DFT results

Compound, Symmetry, System, Functional, Remark, Result
Na3FeO3, P2_1/c, -, r²SCAN+U, -, enthalpy of formation -1.7 eV/atom
Ba2ScAlSe5, Cmc2_1, at 600 kelvin, r²SCAN+rVV10, -, lattice thermal conductivity along the a axis within a single 100 nm grain 1.6 W m-1 K-1; lattice thermal conductivity along the b axis within a single 100 nm grain 0.45 W m-1 K-1; lattice thermal conductivity along the c axis within a single 100 nm grain 0.61 W m-1 K-1
MoAl5, P6322, -, r2SCAN, -, plasma energy ħω_p along a 3.9 eV; plasma frequency ω_p along c 3.6 eV
Cd2As3I, C2/c, -, r²SCAN + spin-orbit coupling, "The undoped crystal's own electrons and holes change the coefficient by 10 μV/K or more up to 10¹⁸ per cm³ at 900 K, and the second set's often at heavier doping and lower temperature too. Those values hang on the gap, and on giving electrons and holes the same relaxation time. r2SCAN usually makes a gap too narrow. HSE06 gives these bands a gap of 1.44 eV", "σ/τ in the direction of maximum conductivity at zero doping and T = 600 K 0.00018 ×10¹⁸ per Ω m s; σ/τ in the direction of maximum conductivity at zero doping and T = 900 K 0.014 ×10¹⁸ per Ω m s; undoped electrical conductivity normalised by relaxation time τ (second principal axis, 600 K) 0.00013 ×10¹⁸ per Ω m s; undoped electrical conductivity normalised by relaxation time τ (second principal axis, 900 K) 0.0097 ×10¹⁸ per Ω m s; undoped σ/τ along the least conducting axis at 600 K 8.3e-05 ×10¹⁸ per Ω m s; undoped σ/τ along the least conducting axis at 900 K 0.0067 ×10¹⁸ per Ω m s"